First-principles data

Task: estimate the PBEsol on HSE06 bands + SOC result for AlBAs2 [P-4m2] (biaxial ε_∥ = -1%, (001) plane).
Answer: hole mobility at room temperature averaged over directions in the strained plane 988.6 cm²/(V s)